First-principles data

At the TASK level, the silver zinc aluminum sulfide AgZn2AlS4 in I-42m shows a calculated TASK lowest direct band gap minus fundamental band gap of 0.00 eV.

According to r2SCAN+rVV10, AgBiOS in P4/nmm has a ΔE_f of -0.8 eV/atom.

According to r2SCAN, the zirconium tin silicide Zr2SnSi3 in C222_1 has a calculated band gap of 0.0 eV.

At the r2SCAN level, the silver copper sulfide AgCuS3 in C2/c shows a volume per atom of 20 Å3/atom.

According to r2SCAN+rVV10, Hf2Te in C2/m has a density ρ of 11.32 g cm⁻³, an E_hull (compound itself excluded from the hull) of 10 meV atom⁻¹, a cohesion energy of 5.87 eV/atom and a DOS at E_F of 0.61 per eV per atom.

According to r2SCAN, the copper titanium telluride Cu3TiTe4 in P-43m has an intermediate principal plasma energy normalized to the largest of 1, a solar absorption efficiency of a flat surface of 68 %, a T_vis (daylight, 10 nm thick film) of 35 %, a LSPR quality factor −ε′/ε″ (λ = 633 nm) of 0.00, a reflectance R at λ = 633 nm of 36 % and a 633 nm reflectivity contrast between light polarizations of 0 points.

At the r2SCAN+rVV10 level, the (121) surface of Nb2CuSi2 in Immm shows a vacuum work function of 4.4 eV.

According to r2SCAN, PaN in Fm-3m has an intermediate principal plasma energy normalized to the largest of 1, a solar absorption efficiency of a flat surface of 48 %, a T_vis (daylight, 10 nm thick film) of 44 %, a LSPR quality factor −ε′/ε″ (λ = 532 nm) of 0.267, a reflectance R at λ = 532 nm of 43 % and a 532 nm reflectivity contrast between light polarizations of 0 points.

According to r2SCAN, a (21-30) slab of Li-Mg compound LiMg6 in P6_3/m has a surface energy of 0.7 J m⁻².

At the ensemble Monte Carlo (on r2SCAN's valleys corrected by HSE06) level, the barium aluminum telluride BaAl2Te4 in P4/nbm shows a percentage fall in electron velocity from its maximum on doubling the field of 22 %, an electron v_d,max of 0.94 10⁷ cm/s, an electric field to reach 90% of the maximum electron drift velocity of 51 kV/cm, a Monte Carlo electron mobility along the field of 200 cm² V⁻¹ s⁻¹, an electric field at peak electron drift velocity of 73 kV/cm and an average energy per electron in an electric field of 100 kV/cm of 0.316 eV.

According to r2SCAN, Ba2ScUO6 in Fm-3m has an incompressibility of 141 GPa.

According to r2SCAN, the hafnium beryllium nitride Hf3BeN in Cmcm has a ΔE_f of -0.9 eV/atom.

At the r2SCAN with the gap of HSE06, with independent particles level, cubic BaTiO3 in Pm-3m shows an Im(ñ) of the film at 248 nm of 1.04 and a 248 nm refractive index (RI) of the film of 2.93.

According to strained cells' stresses (r2SCAN+rVV10), the magnesium mercury selenide Mg3HgSe4 in P-43m has a longitudinal modulus M passed to AMSET of 72 GPa.

According to Boltzmann equation in r2SCAN, with Hg's mass set to 112.4, Hg2GeSiP4 in I-4 (temperature: 300, mass of: Hg, mass: 112.4) has an off-diagonal share of the phonon thermal conductivity at 300 K from r2SCAN Boltzmann transport with one atomic species assigned a different mass of 2.22 %, a relative weight of four-phonon processes in the scattering of heat-conducting phonons at 300 K after changing the mass of one atomic species (r2SCAN Boltzmann transport) of 21.2 %, a Λ_50 at 300 K (phonon BTE, r2SCAN, mass of one element changed) of 184.3 nm, a lattice thermal conductivity along the a axis at 300 K from the Boltzmann transport equation in r2SCAN with the atomic mass of one element changed of 3.73 W/(m·K), a phonon thermal conductivity along the b axis at T = 300 K from r²SCAN Boltzmann transport calculations with the mass of one atomic species modified of 3.73 W/(m·K) and a lattice thermal conductivity along the c axis at 300 K (BTE, r2SCAN, one element's mass modified) of 3.31 W/(m·K).

According to r2SCAN+rVV10, the copper magnesium indium sulfide CuMg2InS4 in I-42m has an aa component of the lattice thermal conductivity tensor at 300 K (BTE with r2SCAN force constants) of 9.37 W/(m·K), a κ_lat,b (300 K, BTE, r2SCAN) of 9.37 W/(m·K), a lattice contribution to the c-axis thermal conductivity at 300 K from Boltzmann transport theory at the r2SCAN level of 7.09 W/(m·K), a κ-weighted median phonon MFP (r2SCAN, BTE, 300 K) of 111.9 nm, a lattice contribution to the thermal conductivity at 300 K (directional average, single isotope per element, r2SCAN + BTE) of 8.68 W/(m·K) and a four-phonon contribution to the total scattering rate of heat-carrying phonons at 300 K (BTE, r2SCAN) of 16.6 %.

At the r2SCAN level, the yttrium aluminum nitride Y4AlN3 in P6_3/mmc shows a spin polarization of the current (negative for minority spin) of 0.00 %, a lowest Drude plasma frequency in any crystal direction of 1.03 eV, a ħω_p (largest principal component) of 4.17 eV, a product of bulk resistivity and electron mean free path of 23.7 10⁻¹⁶ Ω m², a best-axis resistivity scaling figure of merit ρ_0 × λ of 16.4 10⁻¹⁶ Ω m² and a highest ρλ among the transport axes of 220.3 10⁻¹⁶ Ω m².

At the r2SCAN level, Sn2Te5 in R-3m shows a volume per atom of 34 Å3/atom.

According to r2SCAN, ScRhTe in F-43m has an aa component of the lattice thermal conductivity tensor at 300 K (BTE with r2SCAN force constants) of 13.13 W/(m·K), a κ_lat,b (300 K, BTE, r2SCAN) of 13.13 W/(m·K), a lattice contribution to the c-axis thermal conductivity at 300 K from Boltzmann transport theory at the r2SCAN level of 13.13 W/(m·K), a κ-weighted median phonon MFP (r2SCAN, BTE, 300 K) of 47.2 nm, a lattice contribution to the thermal conductivity at 300 K (directional average, single isotope per element, r2SCAN + BTE) of 13.38 W/(m·K) and a four-phonon contribution to the total scattering rate of heat-carrying phonons at 300 K (BTE, r2SCAN) of 5.0 %.

According to perturbation theory (r2SCAN), 1T-ZrS2 (temperature: 600, bands: hse06, carriers: holes, doping: 19) has an ion-clamped dielectric constant passed to AMSET of 8.1.

According to r2SCAN, the Tb-Zr-Pt compound TbZrPt6 in Fm-3m has a volume per atom of 17 Å3/atom.

At the isotropic Eliashberg theory in r2SCAN level, Cu8Al in I4/mmm shows a superconducting transition temperature from isotropic Eliashberg theory of 0.0 K.

At the Boltzmann equation in the hybrid HSE06 level, BaSrCoN2 in C2/m (temperature: 300) shows a HSE06-BTE average phonon linewidth normalized by frequency at 300 K of 6.90 % and a proportion of lattice thermal conductivity due to interband phonon tunnelling at 300 K (Boltzmann transport, HSE06) of 20.27 %.

According to Meep, on r2SCAN, the scandium nitride Sc6N5 in C2/m has a photomask dense-line image contrast of 99.5 % and a best focus (BF) difference between two pitches on the photomask of 7.2 nm.